Computed values

AlBa3N3 in P-1; r²SCAN; ρ_calc 5.65 g/cm^3; cohesive energy per atom 4.31 eV atom⁻¹
SnHgTl2S4 in I-42m; r²SCAN; ρ_calc 6.74 g/cm^3; energy above the lowest-energy combination of other phases 16 meV per atom; cohesive energy per atom 2.89 eV atom⁻¹; vs expt.: density = 6.876 g/cm³ (tetragonal, calculated from X-ray cell)
GeSiBr in P-3m1; rev-vdW-DF2; ρ_calc 3.84 g/cm^3; energy above the lowest-energy combination of other phases 41 meV per atom
MgNiP2O7 in P1; r2SCAN+U; ρ_calc 3.62 g/cm^3; energy above the lowest-energy combination of other phases 22 meV per atom
TaHgBa2O6 in R-3; r2SCAN+rVV10; ρ_calc 8.44 g/cm^3; cohesive energy per atom 5.59 eV atom⁻¹; density of states at the Fermi level 0.33 per eV per atom
Mo2ScB6 in R-3m; r²SCAN; ρ_calc 5.97 g/cm^3; energy above the lowest-energy combination of other phases 28 meV per atom; cohesive energy per atom 6.46 eV atom⁻¹; density of states at the Fermi level 0.20 per eV per atom
InI3 in P21/c; r²SCAN; ρ_calc 4.34 g/cm^3; energy above the lowest-energy combination of other phases 12 meV per atom; cohesive energy per atom 2.16 eV atom⁻¹; vs expt.: density = 4.69 g/cm³ (monoclinic, 298 K), cohesive energy = 2.06 eV per atom (heats of formation)
NbTiBiSrO6 in F-43m; r²SCAN; ρ_calc 6.97 g/cm^3; energy above the lowest-energy combination of other phases 282 meV per atom; cohesive energy per atom 5.83 eV atom⁻¹; density of states at the Fermi level 0.38 per eV per atom